crystal  space group  functional  result
Cu2ZnSiSe3S  Cm, no. 8  r2SCAN meta-GGA  m_e* (DOS) 0.16 m_0; effective density of states in the conduction band at room temperature 1.6e+18 per cm³; energy separation to the next conduction band 0.86 eV; effective mass of holes 0.78 m_0; density-of-states mass m_d* for holes 1.3 m_0; effective density of states at the valence band edge at room temperature 3.8e+19 per cm³
Pb(N3)Br  Pnma, no. 62  r2SCAN meta-GGA  m_e* (DOS) 1.7 m_0; effective density of states in the conduction band at room temperature 5.7e+19 per cm³; energy separation to the next conduction band 0.00 eV; effective mass of holes 0.90 m_0; density-of-states mass m_d* for holes 1.4 m_0; effective density of states at the valence band edge at room temperature 4.3e+19 per cm³
C13H6S12  P-1, no. 2  r²SCAN+rVV10  m_e* (DOS) 3.4 m_0; effective density of states in the conduction band at room temperature 1.6e+20 per cm³; energy separation to the next conduction band 0.07 eV; effective mass of holes 1.6 m_0; density-of-states mass m_d* for holes 1.6 m_0; effective density of states at the valence band edge at room temperature 5e+19 per cm³
PdP3O9  Cc  r2SCAN meta-GGA  m_e* (DOS) 7.5 m_0; effective density of states in the conduction band at room temperature 5.1e+20 per cm³; gap to the next-higher conduction band in the same spin channel 0.00 eV; ΔE from CBM to opposite-spin CBM 0.42 eV; effective mass of holes 5.3 m_0; density-of-states mass m_d* for holes 4.1 m_0
FrAg(NO3)2  C2/m, no. 12  r2SCAN meta-GGA  m_e* (DOS) 7.0 m_0; effective density of states in the conduction band at room temperature 4.6e+20 per cm³; energy separation to the next conduction band 0.00 eV; effective mass of holes 8.7 m_0; density-of-states mass m_d* for holes 17 m_0; effective density of states at the valence band edge at room temperature 1.7e+21 per cm³
MnSnF4  P-1, no. 2  r²SCAN+U  m_e* (DOS) 0.68 m_0; effective density of states in the conduction band at room temperature 1.4e+19 per cm³; gap to the next-higher conduction band in the same spin channel 0.61 eV; effective mass of holes 6.3 m_0; density-of-states mass m_d* for holes 11 m_0; effective density of states at the valence band edge at room temperature 8.9e+20 per cm³
Cs2NbAtBr5  Fmm2, no. 42  r²SCAN+rVV10  m_e* (DOS) 2.3 m_0; effective density of states in the conduction band at room temperature 8.8e+19 per cm³; gap to the next-higher conduction band in the same spin channel 0.11 eV; effective mass of holes 12 m_0; density-of-states mass m_d* for holes 10 m_0; effective density of states at the valence band edge at room temperature 7.9e+20 per cm³
Li3PmTb2Se6  C2/m, no. 12  r2SCAN meta-GGA  m_e* (DOS) 1.1 m_0; effective density of states in the conduction band at room temperature 3.1e+19 per cm³; energy separation to the next conduction band 0.54 eV; effective mass of holes 0.76 m_0; density-of-states mass m_d* for holes 1.9 m_0; effective density of states at the valence band edge at room temperature 6.6e+19 per cm³
Tl2Al2O(PO4)2  P-1, no. 2  r2SCAN meta-GGA  m_e* (DOS) 2.0 m_0; effective density of states in the conduction band at room temperature 7.1e+19 per cm³; energy separation to the next conduction band 0.92 eV; effective mass of holes 4.1 m_0; density-of-states mass m_d* for holes 6.7 m_0; effective density of states at the valence band edge at room temperature 4.4e+20 per cm³
Pr3UO6Cl3  P6_3/m, no. 176  r2SCAN meta-GGA  m_e* (DOS) 4.6 m_0; effective density of states in the conduction band at room temperature 2.5e+20 per cm³; energy separation to the next conduction band 0.00 eV; effective mass of holes 1.4 m_0; density-of-states mass m_d* for holes 1.3 m_0; effective density of states at the valence band edge at room temperature 3.6e+19 per cm³
Lu2O3  Ia-3  r2SCAN meta-GGA  m_e* (DOS) 0.44 m_0; effective density of states in the conduction band at room temperature 7.4e+18 per cm³; energy separation to the next conduction band 0.92 eV; effective mass of holes 3.7 m_0; density-of-states mass m_d* for holes 6.6 m_0; effective density of states at the valence band edge at room temperature 4.3e+20 per cm³
BGGS  P1, no. 1  r2SCAN meta-GGA  m_e* (DOS) 3.4 m_0; effective density of states in the conduction band at room temperature 1.6e+20 per cm³; energy separation to the next conduction band 0.16 eV; effective mass of holes 1.7 m_0; density-of-states mass m_d* for holes 4.4 m_0; effective density of states at the valence band edge at room temperature 2.3e+20 per cm³
potassium tetraperoxoniobate(V)  I-42m, no. 121  r2SCAN meta-GGA  m_e* (DOS) 3.0 m_0; effective density of states in the conduction band at room temperature 1.3e+20 per cm³; energy separation to the next conduction band 0.72 eV; effective mass of holes 5.3 m_0; density-of-states mass m_d* for holes 7.5 m_0; effective density of states at the valence band edge at room temperature 5.2e+20 per cm³
Cs2AgCl7  I4/mmm, no. 139  r²SCAN+rVV10  m_e* (DOS) 1.9 m_0; effective density of states in the conduction band at room temperature 6.8e+19 per cm³; energy separation to the next conduction band 1.60 eV; effective mass of holes 1.8 m_0; density-of-states mass m_d* for holes 9.9 m_0; effective density of states at the valence band edge at room temperature 7.8e+20 per cm³
InIBr  C2, no. 5  r²SCAN+rVV10  m_e* (DOS) 5.8 m_0; effective density of states in the conduction band at room temperature 3.5e+20 per cm³; energy separation to the next conduction band 0.92 eV; effective mass of holes 0.97 m_0; density-of-states mass m_d* for holes 1.0 m_0; effective density of states at the valence band edge at room temperature 2.6e+19 per cm³
RbNaSrCl4  P21/m  r²SCAN+rVV10  m_e* (DOS) 0.47 m_0; effective density of states in the conduction band at room temperature 8.1e+18 per cm³; energy separation to the next conduction band 1.26 eV; effective mass of holes 2.4 m_0; density-of-states mass m_d* for holes 4.9 m_0; effective density of states at the valence band edge at room temperature 2.7e+20 per cm³